Simulation summary

r2SCAN gives V$_4$CuGaC$_2$ [No. 187] a principal EFG component V$_{zz}$ at the Cu site of -4.17 ×10²¹ V/m², a η of the EFG at Cu of 0.00, an absolute value of eQV_zz/h at the copper nucleus of 22.2 MHz, a maximum copper nuclear quadrupole resonance (NQR) frequency of 11.1 MHz, a principal EFG component V$_{zz}$ at the Ga site of -13.0 ×10²¹ V/m² and a η of the EFG at Ga of 0.00.

r2SCAN gives Sr2InSbO6 [P21/c] a principal EFG component V$_{zz}$ at the Sr site of -4.74 ×10²¹ V/m², a η of the EFG at Sr of 0.58, an absolute value of eQV_zz/h at the strontium nucleus of 35.0 MHz, a maximum strontium nuclear quadrupole resonance (NQR) frequency of 5.67 MHz, a principal EFG component V$_{zz}$ at the In site of 0.87 ×10²¹ V/m² and a η of the EFG at In of 0.25.

r2SCAN gives LaFe$_2$Al$_5$ [No. 71] a principal EFG component V$_{zz}$ at the La site of 11.1 ×10²¹ V/m², a η of the EFG at La of 0.08, an absolute value of eQV_zz/h at the lanthanum nucleus of 55.3 MHz, a maximum lanthanum nuclear quadrupole resonance (NQR) frequency of 11.8 MHz, a principal EFG component V$_{zz}$ at the Fe site of 2.59 ×10²¹ V/m² and a η of the EFG at Fe of 0.34.

r2SCAN+rVV10 gives SrSb$_2$F$_{12}$ [No. 2] a principal EFG component V$_{zz}$ at the Sr site of -2.74 ×10²¹ V/m², a η of the EFG at Sr of 0.51, an absolute value of eQV_zz/h at the strontium nucleus of 20.2 MHz, a maximum strontium nuclear quadrupole resonance (NQR) frequency of 3.30 MHz, a principal EFG component V$_{zz}$ at the Sb site of 3.56 ×10²¹ V/m² and a η of the EFG at Sb of 0.61.

r2SCAN gives Pt$_{12}$Ga$_3$Sb [No. 123] a principal EFG component V$_{zz}$ at the Sb site of 5.35 ×10²¹ V/m², a η of the EFG at Sb of 0.00, an absolute value of eQV_zz/h at the antimony nucleus of 70.3 MHz and a maximum antimony nuclear quadrupole resonance (NQR) frequency of 21.1 MHz.

r2SCAN+rVV10 predicts that Ba2BeNpS5 [Cmc21] has a principal EFG component V$_{zz}$ at the Be site of -0.43 ×10²¹ V/m², a η of the EFG at Be of 0.18, an absolute value of eQV_zz/h at the beryllium nucleus of 0.552 MHz and a maximum beryllium nuclear quadrupole resonance (NQR) frequency of 0.278 MHz.

r2SCAN gives CoNi$_4$Pd$_3$ [No. 139] a principal EFG component V$_{zz}$ at the Co site of 5.28 ×10²¹ V/m², a η of the EFG at Co of 0.00, an absolute value of eQV_zz/h at the cobalt nucleus of 53.6 MHz and a maximum cobalt nuclear quadrupole resonance (NQR) frequency of 11.5 MHz.

r2SCAN predicts that Sr$_3$RhAg$_2$ [No. 62] has a principal EFG component V$_{zz}$ at the Rh site of 4.96 ×10²¹ V/m² and a η of the EFG at Rh of 0.36.

r2SCAN predicts that SrMg$_6$Ag$_4$ [No. 187] has a principal EFG component V$_{zz}$ at the Sr site of -1.67 ×10²¹ V/m², a η of the EFG at Sr of 0.00, an absolute value of eQV_zz/h at the strontium nucleus of 12.3 MHz and a maximum strontium nuclear quadrupole resonance (NQR) frequency of 2.05 MHz.

r2SCAN+U predicts that Bi$_2$NiHfO$_6$ [No. 14] has a principal EFG component V$_{zz}$ at the Bi site of -12.5 ×10²¹ V/m², a η of the EFG at Bi of 0.66, an absolute value of eQV_zz/h at the bismuth nucleus of 128 MHz, a maximum bismuth nuclear quadrupole resonance (NQR) frequency of 20.6 MHz, a principal EFG component V$_{zz}$ at the Ni site of -1.01 ×10²¹ V/m² and a η of the EFG at Ni of 0.56.

r2SCAN+rVV10 predicts that SrB$_2$Br$_8$ [No. 15] has a principal EFG component V$_{zz}$ at the Sr site of 1.81 ×10²¹ V/m², a η of the EFG at Sr of 0.63, an absolute value of eQV_zz/h at the strontium nucleus of 13.4 MHz, a maximum strontium nuclear quadrupole resonance (NQR) frequency of 2.15 MHz, a principal EFG component V$_{zz}$ at the B site of -0.65 ×10²¹ V/m² and a η of the EFG at B of 0.62.

r2SCAN predicts that Ti$_5$TaRh$_6$ [No. 71] has a principal EFG component V$_{zz}$ at the Ta site of 10.9 ×10²¹ V/m², a η of the EFG at Ta of 0.71, an absolute value of eQV_zz/h at the tantalum nucleus of 832 MHz and a maximum tantalum nuclear quadrupole resonance (NQR) frequency of 169 MHz.

r2SCAN+U predicts that DyCrTeO$_6$ [No. 163] has a principal EFG component V$_{zz}$ at the O site of 9.72 ×10²¹ V/m², a η of the EFG at O of 0.71, an absolute value of eQV_zz/h at the oxygen nucleus of 6.02 MHz and a maximum oxygen nuclear quadrupole resonance (NQR) frequency of 1.67 MHz.

r2SCAN predicts that YInWO$_6$ [No. 102] has a principal EFG component V$_{zz}$ at the W site of 8.99 ×10²¹ V/m² and a η of the EFG at W of 0.97.

r2SCAN gives Cu$_6$Au$_3$Ga [No. 11] a principal EFG component V$_{zz}$ at the Ga site of 2.21 ×10²¹ V/m², a η of the EFG at Ga of 0.38, an absolute value of eQV_zz/h at the gallium nucleus of 9.14 MHz and a maximum gallium nuclear quadrupole resonance (NQR) frequency of 4.68 MHz.

r2SCAN gives Ca2Ga2Sn [Cmmm] a principal EFG component V$_{zz}$ at the Ca site of -0.78 ×10²¹ V/m², a η of the EFG at Ca of 0.04, an absolute value of eQV_zz/h at the calcium nucleus of 0.769 MHz, a maximum calcium nuclear quadrupole resonance (NQR) frequency of 0.165 MHz, a principal EFG component V$_{zz}$ at the Ga site of 5.32 ×10²¹ V/m² and a η of the EFG at Ga of 0.88.

r2SCAN+U gives CuCoGaF$_6$ [No. 163] a principal EFG component V$_{zz}$ at the F site of -8.68 ×10²¹ V/m² and a η of the EFG at F of 0.69.

r2SCAN predicts that Na2AgPbF8 [Cmmm] has a principal EFG component V$_{zz}$ at the Na site of -0.47 ×10²¹ V/m², a η of the EFG at Na of 0.08, an absolute value of eQV_zz/h at the sodium nucleus of 1.19 MHz, a maximum sodium nuclear quadrupole resonance (NQR) frequency of 0.593 MHz, a principal EFG component V$_{zz}$ at the Ag site of 10.6 ×10²¹ V/m² and a η of the EFG at Ag of 0.38.

r2SCAN gives YAu$_2$In$_4$ [No. 11] a principal EFG component V$_{zz}$ at the Y site of 5.62 ×10²¹ V/m² and a η of the EFG at Y of 0.09.

r2SCAN gives LaCdNpO$_6$ [No. 163] a principal EFG component V$_{zz}$ at the La site of -1.19 ×10²¹ V/m², a η of the EFG at La of 0.00, an absolute value of eQV_zz/h at the lanthanum nucleus of 5.95 MHz, a maximum lanthanum nuclear quadrupole resonance (NQR) frequency of 1.27 MHz, a principal EFG component V$_{zz}$ at the Cd site of 5.23 ×10²¹ V/m² and a η of the EFG at Cd of 0.00.

r2SCAN gives ordered Mg$_{2.5}$Zn$_{0.5}$In [No. 194] a principal EFG component V$_{zz}$ at the Zn site of -1.91 ×10²¹ V/m², a η of the EFG at Zn of 0.00, an absolute value of eQV_zz/h at the zinc nucleus of 5.63 MHz, a maximum zinc nuclear quadrupole resonance (NQR) frequency of 1.69 MHz, a principal EFG component V$_{zz}$ at the In site of 1.46 ×10²¹ V/m² and a η of the EFG at In of 0.00.

r2SCAN+U gives Co$_3$OF$_5$ [No. 31] a principal EFG component V$_{zz}$ at the O site of -3.87 ×10²¹ V/m², a η of the EFG at O of 0.06, an absolute value of eQV_zz/h at the oxygen nucleus of 2.40 MHz and a maximum oxygen nuclear quadrupole resonance (NQR) frequency of 0.719 MHz.

r2SCAN predicts that BaScPd [No. 129] has a principal EFG component V$_{zz}$ at the Ba site of 2.61 ×10²¹ V/m², a η of the EFG at Ba of 0.00, an absolute value of eQV_zz/h at the barium nucleus of 14.9 MHz, a maximum barium nuclear quadrupole resonance (NQR) frequency of 7.44 MHz, a principal EFG component V$_{zz}$ at the Sc site of 1.38 ×10²¹ V/m² and a η of the EFG at Sc of 0.00.

r2SCAN gives K2Hg2(SO3)Cl4 [P21/m] a principal EFG component V$_{zz}$ at the S site of -2.82 ×10²¹ V/m², a η of the EFG at S of 0.26, an absolute value of eQV_zz/h at the sulfur nucleus of 4.74 MHz and a maximum sulfur nuclear quadrupole resonance (NQR) frequency of 2.40 MHz.